Simulation summary

dissociation of adsorbed H2O2 into 2 adsorbed OH on Mo(110)
functional: harmonic transition-state theory on rev-vdW-DF2
remark: this method missed its lab check on barriers; no saddle, as the path falls straight to the products; a reactant or product has no intact minimum
log10 of the reverse rate coefficient in s⁻¹ per surface site at 300 °C, for unit coverages of the reacting species: -23.9